First-principles data

isolated slab with 8 metal-atom layers built from bulk P21/c HfO2 in the (001) orientation, adsorbate-free; r2SCAN+rVV10 (remark: not checked against measurements); tensile (+) or compressive (−) surface stress along the cell's 5.09 Å axis 3.08 N/m; in-plane surface stress normal to the 5.09 Å lattice vector (positive = tensile) 4.13 N/m; abs. shear surface stress (along the 5.09 Å cell axis) 5.70 N/m